* orthorhombic LaAgO3 (Ama2): r2SCAN a-axis lattice constant 5.700 Å, unit cell dimension b 13.12 Å, length of lattice vector c 4.004 Å, ρ 6.537 g/cm^3, average nearest-neighbor distance 2.079 Å, mean separation ⟨d⟩ between silver and its 4 closest neighbors 1.996 Å
* monoclinic ordered Zr0.5Ti0.5Te2 (C2/m): r2SCAN+D3(BJ) a-axis lattice constant 14.85 Å, unit cell dimension b 3.880 Å, length of lattice vector c 6.743 Å, ρ 6.214 g/cm^3, average nearest-neighbor distance 2.808 Å, β (conventional cell) 116.7 degrees